Relaxed structures from a DFT study of MoO2F2 adsorbed on Mo(110) precovered with 7.1 CH3 per nm²

They can include metastable forms and reference structures, such as a clean host or a free molecule. Learned potentials proposed many of the starting structures, and made any amorphous part.

A slab (C8F2H24Mo65O2), relaxed in rev-vdW-DF2 with the first 32 atoms held:
101
Lattice="10.9074 0 0 -3.6358 10.2836 0 0 0 22.5" pbc="T T F"
Mo 0 0 6
Mo 2.727 0 6
Mo 5.454 0 6
Mo 8.181 0 6
Mo -0.909 2.571 6
Mo 1.818 2.571 6
Mo 4.545 2.571 6
Mo 7.272 2.571 6
Mo -1.818 5.142 6
Mo 0.909 5.142 6
Mo 3.636 5.142 6
Mo 6.363 5.142 6
Mo -2.727 7.713 6
Mo 0 7.713 6
Mo 2.727 7.713 6
Mo 5.454 7.713 6
Mo 0.909 1.285 8.226
Mo 3.636 1.285 8.226
Mo 6.363 1.285 8.226
Mo 9.089 1.285 8.226
Mo 0 3.856 8.226
Mo 2.727 3.856 8.226
Mo 5.454 3.856 8.226
Mo 8.181 3.856 8.226
Mo -0.909 6.427 8.226
Mo 1.818 6.427 8.226
Mo 4.545 6.427 8.226
Mo 7.272 6.427 8.226
Mo -1.818 8.998 8.226
Mo 0.909 8.998 8.226
Mo 3.636 8.998 8.226
Mo 6.363 8.998 8.226
Mo 1.798 2.557 10.429
Mo 4.556 2.581 10.446
Mo 7.276 2.574 10.441
Mo 5.466 7.719 10.443
Mo 4.568 10.281 10.434
Mo 7.27 10.271 10.43
Mo -0.917 2.606 10.473
Mo -1.789 5.124 10.465
Mo 3.633 5.145 10.457
Mo 6.36 5.141 10.484
Mo 0.858 5.164 10.489
Mo -0.021 7.726 10.492
Mo 2.725 7.725 10.484
Mo 8.177 7.711 10.475
Mo -0.891 10.278 10.451
Mo 1.796 10.27 10.487
Mo 0.941 1.254 12.549
Mo 2.702 3.866 12.481
Mo 9.085 1.202 12.559
Mo 6.467 1.324 12.55
Mo 7.231 6.391 12.556
Mo 1.696 6.468 12.641
Mo -1.853 8.998 12.579
Mo 3.576 8.962 12.618
Mo 3.633 1.291 12.706
Mo 5.498 3.802 12.728
Mo 8.21 3.857 12.737
Mo 6.276 8.986 12.719
Mo 4.502 6.344 12.788
Mo -1.019 6.501 12.783
Mo 0.995 9.124 12.816
Mo -0.024 3.722 12.859
O 1.539 4.87 13.932
O 3.918 3.092 13.953
C 6.717 2.811 14.428
C 6.157 7.169 14.365
C -1.252 4.721 14.516
H 9.005 1.07 14.648
H 0.95 1.216 14.62
H 6.58 1.697 14.617
C 0.586 2.294 14.611
C -1.547 7.848 14.623
C 2.46 8.819 14.628
C 5.644 10.255 14.587
C 3.885 0.33 14.721
Mo 3.448 4.985 14.685
H -0.889 5.77 14.719
H 3.464 8.324 14.689
H -1.921 8.923 14.666
H 7.734 2.993 14.837
H 6.866 6.426 14.806
H 6.424 8.149 14.816
H 8.612 4.732 14.896
H 5.186 6.903 14.856
H 2.902 0.756 14.998
H 1.383 2.846 15.135
H 6.027 3.294 15.141
H 0.213 9.591 15.12
H -2.311 7.318 15.208
H -0.625 7.862 15.226
H 1.863 8.054 15.151
H 4.838 9.776 15.159
H 6.57 10.204 15.184
H 4.66 0.875 15.278
H -0.292 2.234 15.267
H -0.67 4.171 15.27
H 2.49 9.722 15.253
F 4.876 4.762 15.957
F 2.706 6.216 15.955

A slab (C8F2H24Mo65O2), relaxed in rev-vdW-DF2 with the first 32 atoms held:
101
Lattice="10.9074 0 0 -3.6358 10.2836 0 0 0 22.5" pbc="T T F"
Mo 0 0 6
Mo 2.727 0 6
Mo 5.454 0 6
Mo 8.181 0 6
Mo -0.909 2.571 6
Mo 1.818 2.571 6
Mo 4.545 2.571 6
Mo 7.272 2.571 6
Mo -1.818 5.142 6
Mo 0.909 5.142 6
Mo 3.636 5.142 6
Mo 6.363 5.142 6
Mo -2.727 7.713 6
Mo 0 7.713 6
Mo 2.727 7.713 6
Mo 5.454 7.713 6
Mo 0.909 1.285 8.226
Mo 3.636 1.285 8.226
Mo 6.363 1.285 8.226
Mo 9.089 1.285 8.226
Mo 0 3.856 8.226
Mo 2.727 3.856 8.226
Mo 5.454 3.856 8.226
Mo 8.181 3.856 8.226
Mo -0.909 6.427 8.226
Mo 1.818 6.427 8.226
Mo 4.545 6.427 8.226
Mo 7.272 6.427 8.226
Mo -1.818 8.998 8.226
Mo 0.909 8.998 8.226
Mo 3.636 8.998 8.226
Mo 6.363 8.998 8.226
Mo 2.733 0.002 10.44
Mo 1.792 2.559 10.43
Mo 4.556 2.578 10.447
Mo 7.279 2.573 10.439
Mo 4.566 10.279 10.431
Mo 7.268 10.272 10.43
Mo 9.986 2.601 10.474
Mo -1.782 5.123 10.466
Mo 6.367 5.138 10.486
Mo 0.859 5.156 10.479
Mo 3.623 5.155 10.464
Mo -2.723 7.708 10.474
Mo 0.005 7.709 10.508
Mo 2.727 7.724 10.482
Mo 5.465 7.72 10.45
Mo 1.8 10.273 10.474
Mo 2.7 3.886 12.481
Mo 9.079 1.195 12.558
Mo 0.934 1.254 12.558
Mo 6.467 1.305 12.553
Mo 7.246 6.388 12.564
Mo -1.869 8.998 12.581
Mo 3.566 8.958 12.62
Mo 3.623 1.301 12.679
Mo 5.513 3.794 12.722
Mo 8.212 3.857 12.737
Mo 1.788 6.541 12.749
Mo 6.277 8.976 12.718
Mo 0.931 9.136 12.735
Mo 4.551 6.321 12.802
Mo -1.007 6.489 12.771
Mo -0.011 3.731 12.851
O 3.924 3.083 13.937
O 1.566 4.854 13.948
C 6.729 2.784 14.412
C 6.176 7.168 14.377
C 2.163 8.306 14.426
C -1.239 4.711 14.512
H 8.957 1.048 14.649
H 0.961 1.197 14.641
H 6.602 1.666 14.604
C 0.574 2.267 14.617
C -1.532 7.834 14.613
H 3.27 8.448 14.632
C 5.583 10.233 14.582
C 3.946 0.318 14.702
Mo 3.506 4.94 14.702
H -0.887 5.762 14.719
H -1.922 8.904 14.66
H 7.745 2.973 14.82
H 6.877 6.427 14.829
H 2.034 7.237 14.753
H 6.446 8.152 14.816
H 8.622 4.714 14.886
H 5.196 6.918 14.863
H 3.118 1.015 14.953
H 1.351 2.841 15.146
H 6.038 3.261 15.129
H -0.023 9.661 15.146
H 4.757 9.758 15.134
H 4.837 0.667 15.243
H -2.284 7.297 15.206
H -0.603 7.856 15.205
H 6.495 10.164 15.201
H -0.316 2.203 15.257
H -0.657 4.162 15.267
H 1.701 8.839 15.266
F 4.967 4.708 15.94
F 2.796 6.071 16.093

A slab (C8F2H24Mo65O2), relaxed in rev-vdW-DF2 with the first 32 atoms held:
101
Lattice="10.9074 0 0 -3.6358 10.2836 0 0 0 22.5" pbc="T T F"
Mo 0 0 6
Mo 2.727 0 6
Mo 5.454 0 6
Mo 8.181 0 6
Mo -0.909 2.571 6
Mo 1.818 2.571 6
Mo 4.545 2.571 6
Mo 7.272 2.571 6
Mo -1.818 5.142 6
Mo 0.909 5.142 6
Mo 3.636 5.142 6
Mo 6.363 5.142 6
Mo -2.727 7.713 6
Mo 0 7.713 6
Mo 2.727 7.713 6
Mo 5.454 7.713 6
Mo 0.909 1.285 8.226
Mo 3.636 1.285 8.226
Mo 6.363 1.285 8.226
Mo 9.089 1.285 8.226
Mo 0 3.856 8.226
Mo 2.727 3.856 8.226
Mo 5.454 3.856 8.226
Mo 8.181 3.856 8.226
Mo -0.909 6.427 8.226
Mo 1.818 6.427 8.226
Mo 4.545 6.427 8.226
Mo 7.272 6.427 8.226
Mo -1.818 8.998 8.226
Mo 0.909 8.998 8.226
Mo 3.636 8.998 8.226
Mo 6.363 8.998 8.226
Mo 1.798 2.556 10.429
Mo 4.556 2.58 10.447
Mo 7.276 2.574 10.441
Mo 5.466 7.719 10.443
Mo 4.567 10.281 10.435
Mo 7.27 10.271 10.43
Mo -0.917 2.605 10.472
Mo -1.789 5.124 10.465
Mo 3.633 5.144 10.457
Mo 6.36 5.141 10.484
Mo 0.858 5.163 10.489
Mo -0.022 7.725 10.492
Mo 2.725 7.725 10.484
Mo 8.177 7.71 10.474
Mo -0.891 10.278 10.451
Mo 1.796 10.27 10.487
Mo 0.941 1.253 12.55
Mo 2.703 3.865 12.481
Mo 9.084 1.201 12.559
Mo 6.466 1.323 12.55
Mo 7.231 6.391 12.556
Mo 1.696 6.467 12.641
Mo -1.853 8.998 12.579
Mo 3.575 8.961 12.618
Mo 3.633 1.29 12.706
Mo 5.498 3.803 12.728
Mo 8.209 3.857 12.737
Mo 6.276 8.985 12.719
Mo 4.502 6.344 12.788
Mo -1.018 6.5 12.783
Mo 0.995 9.124 12.815
Mo -0.024 3.722 12.858
O 1.538 4.869 13.932
O 3.918 3.092 13.953
C 6.717 2.811 14.427
C 6.158 7.169 14.366
C -1.251 4.72 14.515
H 8.997 1.066 14.648
H 0.946 1.214 14.621
H 6.579 1.697 14.616
C 0.582 2.292 14.61
C -1.547 7.847 14.623
C 2.456 8.816 14.628
C 5.64 10.253 14.587
C 3.885 0.329 14.721
Mo 3.448 4.984 14.685
H -0.886 5.768 14.719
H 3.461 8.32 14.687
H -1.922 8.922 14.667
H 7.732 2.994 14.839
H 6.866 6.425 14.805
H 6.426 8.148 14.817
H 8.612 4.734 14.891
H 5.186 6.904 14.856
H 2.902 0.756 14.997
H 1.378 2.844 15.134
H 6.024 3.293 15.139
H 0.212 9.591 15.121
H -2.31 7.316 15.208
H -0.625 7.862 15.226
H 1.86 8.05 15.151
H 4.835 9.771 15.158
H 6.565 10.203 15.186
H 4.66 0.874 15.278
H -0.297 2.233 15.265
H -0.673 4.17 15.272
H 2.487 9.718 15.254
F 4.876 4.76 15.957
F 2.706 6.213 15.956

A slab (C8F2H24Mo65O2), relaxed in rev-vdW-DF2 with the first 32 atoms held:
101
Lattice="10.9074 0 0 -3.6358 10.2836 0 0 0 22.5" pbc="T T F"
Mo 0 0 6
Mo 2.727 0 6
Mo 5.454 0 6
Mo 8.181 0 6
Mo -0.909 2.571 6
Mo 1.818 2.571 6
Mo 4.545 2.571 6
Mo 7.272 2.571 6
Mo -1.818 5.142 6
Mo 0.909 5.142 6
Mo 3.636 5.142 6
Mo 6.363 5.142 6
Mo -2.727 7.713 6
Mo 0 7.713 6
Mo 2.727 7.713 6
Mo 5.454 7.713 6
Mo 0.909 1.285 8.226
Mo 3.636 1.285 8.226
Mo 6.363 1.285 8.226
Mo 9.089 1.285 8.226
Mo 0 3.856 8.226
Mo 2.727 3.856 8.226
Mo 5.454 3.856 8.226
Mo 8.181 3.856 8.226
Mo -0.909 6.427 8.226
Mo 1.818 6.427 8.226
Mo 4.545 6.427 8.226
Mo 7.272 6.427 8.226
Mo -1.818 8.998 8.226
Mo 0.909 8.998 8.226
Mo 3.636 8.998 8.226
Mo 6.363 8.998 8.226
Mo 1.791 2.562 10.438
Mo 4.553 2.582 10.441
Mo 7.284 2.579 10.45
Mo 5.468 7.719 10.442
Mo 4.572 10.281 10.438
Mo 7.272 10.268 10.436
Mo -0.901 2.598 10.452
Mo -1.78 5.125 10.462
Mo 3.63 5.145 10.455
Mo 6.353 5.148 10.462
Mo 0.851 5.172 10.5
Mo -2.724 7.71 10.484
Mo -0.017 7.741 10.477
Mo 2.724 7.724 10.487
Mo -0.896 10.28 10.456
Mo 1.799 10.277 10.485
Mo 2.704 3.865 12.48
Mo 7.235 6.363 12.547
Mo 9.099 1.196 12.571
Mo 0.928 1.262 12.553
Mo 6.456 1.314 12.558
Mo 8.159 3.785 12.611
Mo 1.681 6.462 12.641
Mo -1.852 8.99 12.591
Mo 3.575 8.966 12.613
Mo 3.645 1.291 12.711
Mo 5.472 3.796 12.714
Mo 6.282 8.985 12.726
Mo 4.513 6.343 12.779
Mo -1.025 6.457 12.837
Mo 0.982 9.113 12.809
Mo -0.017 3.764 12.91
O 1.583 4.864 13.949
O 3.913 3.094 13.967
C 6.761 2.9 14.397
C 6.168 7.158 14.359
H 0.943 1.227 14.6
H 6.699 1.795 14.649
C 0.587 2.311 14.636
C -1.543 7.846 14.635
C 2.46 8.826 14.619
C 5.652 10.251 14.6
C 3.881 0.333 14.724
H 9 1.062 14.665
H 7.795 3.185 14.725
Mo 3.479 4.994 14.687
C -1.05 5.093 14.651
H 3.462 8.326 14.683
H -1.895 8.927 14.682
H -0.739 4.027 14.828
H 6.884 6.414 14.786
H 6.472 8.144 14.781
H 5.216 6.922 14.891
H 2.899 0.749 15.018
H 6.093 3.385 15.131
H 8.861 5.126 15.118
H 1.859 8.068 15.147
H 0.224 9.59 15.113
H 1.402 2.836 15.161
H -2.302 7.329 15.234
H -0.609 7.839 15.217
H 2.493 9.734 15.237
H 4.852 9.759 15.168
H 6.579 10.206 15.197
H 4.662 0.879 15.273
H -0.264 2.222 15.328
H -0.335 5.641 15.289
F 4.903 4.77 15.96
F 2.751 6.24 15.95

A slab (C8F2H24Mo65O2), relaxed in rev-vdW-DF2 with the first 32 atoms held:
101
Lattice="10.9074 0 0 -3.6358 10.2836 0 0 0 22.5" pbc="T T F"
Mo 0 0 6
Mo 2.727 0 6
Mo 5.454 0 6
Mo 8.181 0 6
Mo -0.909 2.571 6
Mo 1.818 2.571 6
Mo 4.545 2.571 6
Mo 7.272 2.571 6
Mo -1.818 5.142 6
Mo 0.909 5.142 6
Mo 3.636 5.142 6
Mo 6.363 5.142 6
Mo -2.727 7.713 6
Mo 0 7.713 6
Mo 2.727 7.713 6
Mo 5.454 7.713 6
Mo 0.909 1.285 8.226
Mo 3.636 1.285 8.226
Mo 6.363 1.285 8.226
Mo 9.089 1.285 8.226
Mo 0 3.856 8.226
Mo 2.727 3.856 8.226
Mo 5.454 3.856 8.226
Mo 8.181 3.856 8.226
Mo -0.909 6.427 8.226
Mo 1.818 6.427 8.226
Mo 4.545 6.427 8.226
Mo 7.272 6.427 8.226
Mo -1.818 8.998 8.226
Mo 0.909 8.998 8.226
Mo 3.636 8.998 8.226
Mo 6.363 8.998 8.226
Mo 8.204 0.003 10.42
Mo 1.801 2.551 10.447
Mo 7.288 2.583 10.417
Mo 0.917 5.119 10.449
Mo 3.611 5.103 10.418
Mo 2.717 7.702 10.445
Mo 5.454 7.73 10.446
Mo 1.826 10.28 10.445
Mo 4.529 2.577 10.484
Mo 9.968 2.57 10.452
Mo 6.409 5.144 10.463
Mo -1.816 5.169 10.48
Mo 0.006 7.72 10.51
Mo 8.164 7.752 10.493
Mo -0.899 10.274 10.519
Mo 7.269 10.258 10.465
Mo 0.895 1.376 12.544
Mo 0.065 3.966 12.546
Mo 6.333 1.278 12.551
Mo 9.111 1.367 12.586
Mo 5.472 3.795 12.62
Mo 4.601 6.339 12.572
Mo -0.893 6.45 12.579
Mo 3.651 9.031 12.577
Mo 3.608 1.246 12.68
Mo 1.939 6.413 12.695
Mo 7.264 6.37 12.657
Mo 2.875 3.822 12.799
Mo 8.148 3.846 12.776
Mo -1.863 8.958 12.804
Mo 6.339 9.004 12.781
Mo 0.778 9.081 12.861
O 2.309 8.093 13.928
C 0.301 5.476 14.349
O 4.773 9.212 14.323
C 5.132 0.594 14.45
C 2.068 2.09 14.41
H 6.131 1.124 14.597
H 1.004 1.734 14.596
C 8.708 2.462 14.626
C 7.765 5.201 14.643
H 9.045 1.39 14.73
C 4.303 3.909 14.653
H 0.198 4.407 14.69
H 5.305 4.397 14.739
Mo 4.139 7.436 14.729
C 7.595 9.282 14.718
H 2.04 3.118 14.839
H 1.272 5.803 14.797
H 7.331 6.234 14.786
C -0.435 8.578 14.774
H -0.468 6.013 14.935
H -1.328 7.954 14.965
H -2.419 9.858 15.001
H 1.668 9.917 14.957
H 6.774 9.96 15.001
H 4.46 1.147 15.12
H 2.667 1.514 15.134
H 0.398 7.966 15.142
H 7.771 2.488 15.202
H 4.348 2.982 15.238
H 9.469 3.027 15.187
H 3.679 4.629 15.203
H 7.076 4.595 15.249
H 8.722 5.222 15.182
H 7.534 8.402 15.375
H -0.517 9.456 15.433
F 2.977 6.479 15.945
F 5.581 7.017 15.909

A slab (C8H24Mo64), relaxed in rev-vdW-DF2 with the first 32 atoms held:
96
Lattice="10.9074 0 0 -3.6358 10.2836 0 0 0 22.5" pbc="T T F"
Mo 0 0 6
Mo 2.727 0 6
Mo 5.454 0 6
Mo 8.181 0 6
Mo -0.909 2.571 6
Mo 1.818 2.571 6
Mo 4.545 2.571 6
Mo 7.272 2.571 6
Mo -1.818 5.142 6
Mo 0.909 5.142 6
Mo 3.636 5.142 6
Mo 6.363 5.142 6
Mo -2.727 7.713 6
Mo 0 7.713 6
Mo 2.727 7.713 6
Mo 5.454 7.713 6
Mo 0.909 1.285 8.226
Mo 3.636 1.285 8.226
Mo 6.363 1.285 8.226
Mo 9.089 1.285 8.226
Mo 0 3.856 8.226
Mo 2.727 3.856 8.226
Mo 5.454 3.856 8.226
Mo 8.181 3.856 8.226
Mo -0.909 6.427 8.226
Mo 1.818 6.427 8.226
Mo 4.545 6.427 8.226
Mo 7.272 6.427 8.226
Mo -1.818 8.998 8.226
Mo 0.909 8.998 8.226
Mo 3.636 8.998 8.226
Mo 6.363 8.998 8.226
Mo 7.275 2.567 10.448
Mo 3.623 5.145 10.42
Mo 4.565 10.281 10.45
Mo 7.268 10.276 10.447
Mo 2.732 0.002 10.457
Mo -0.905 2.602 10.489
Mo 1.812 2.582 10.457
Mo 4.548 2.592 10.453
Mo -1.806 5.126 10.475
Mo 0.91 5.13 10.458
Mo 6.373 5.13 10.476
Mo 0 7.694 10.48
Mo 2.721 7.715 10.462
Mo 5.456 7.701 10.45
Mo 8.17 7.718 10.477
Mo 1.812 10.267 10.46
Mo 3.652 1.242 12.586
Mo 9.093 1.222 12.603
Mo 0.964 1.299 12.595
Mo 6.433 1.341 12.592
Mo 2.705 3.838 12.623
Mo 5.409 3.844 12.605
Mo 4.614 6.413 12.602
Mo 7.243 6.419 12.598
Mo -0.884 6.509 12.635
Mo 1.861 6.495 12.613
Mo -1.875 8.988 12.61
Mo 3.581 9.01 12.608
Mo -0.034 3.855 12.74
Mo 8.226 3.867 12.723
Mo 6.306 9.038 12.742
Mo 0.961 9.078 12.727
C 1.322 2.909 14.387
C 6.441 2.917 14.408
C 2.212 8.039 14.416
C 6.027 6.993 14.458
C 9.46 0.029 14.636
C 4.137 0.218 14.616
H 1.358 1.785 14.604
H 2.395 3.237 14.616
H 2.284 6.915 14.623
C -1.509 7.614 14.562
H 9.213 1.134 14.709
H 3.679 1.242 14.738
H 6.409 1.831 14.715
C -1.414 4.2 14.683
H 4.989 6.623 14.723
H 3.241 8.419 14.697
H -1.843 8.686 14.723
H 5.524 3.371 14.869
H -0.555 4.857 14.931
H 7.3 3.316 14.969
H 8.634 4.837 14.964
H 6.687 6.295 15.015
H 6.116 7.976 14.955
H -2.272 7.04 15.107
H -0.56 7.533 15.122
H 5.095 0.29 15.153
H 1.575 8.399 15.237
H -0.173 9.847 15.187
H 5.014 9.842 15.218
H 6.772 10.232 15.198
H 0.774 3.296 15.259
H 9.526 3.328 15.357
